SCAN gives CaSnSb$_2$O$_8$ (C2/m) (remark: doubtful: it includes the strain energy of another functional's geometry) a formation enthalpy of -2.0 eV per atom.